Within r²SCAN-D4//ωB97X-D3(BJ), the gas-phase dissociative ionization e⁻ + MoMeF5 → MoMeF4⁺ + F + 2 e⁻ (remark: not checked against measurements; a ground state's spin is unsure) is found to have an Eth (thermochemical, 0 K) of 12.61 eV.

The reaction C2H5* → H* + C2H4(g) (β-hydride elimination; the group's β H atom goes to the C atom that bore the alkyl) at two neighbouring top atoms (C-C2H5 and C-H) on 4H-SiC(0001̄) with H on all other sites (0.98 nm² cell) was studied in HSE06-D3(BJ)//r²SCAN+rVV10 (remark: not checked against measurements), where its ΔE_rxn (separated products) equals 1.04 eV, its E_rxn, adsorbed final state, no desorption equals 0.82 eV and its product desorption energy equals 0.22 eV.

The etch step (*Si)SiI3 + H2O(g) → *SiH + SiI3(OH)(g) (H2O breaking the last Si-Si back bond) on Si(111), with one H on each top Si atom (1.15 nm² cell) was studied in r²SCAN+rVV10, where its change in surface-normal dipole per cell at the TS vs. the pre-reaction surface (outward positive) equals 0.27 e Å, its Hirshfeld charge at the saddle point on the O atom taking part in the reaction equals -0.13 e, its Hirshfeld charge at the saddle point on the H atom taking part in the reaction equals 0.09 e and its Δμ per cell along the outward normal (final minus initial surface, any gaseous product removed) equals 0.14 e Å.

an Ru atom dissolved interstitially in amorphous GeSe₂ (charge +3, Fermi level at mid-gap, mean over cells' lowest sites) was studied in r²SCAN+rVV10 on r²SCAN geometries (remark: not checked against measurements; a learned potential made the glass; the guest binds to a flaw of the glass in some cells; charge or spin leaves the guest in some cells), where its formation energy with μ_Ru = E(bulk Ru) equals 2.24 eV and its E_sol (ref. free Ru atom) equals -4.43 eV.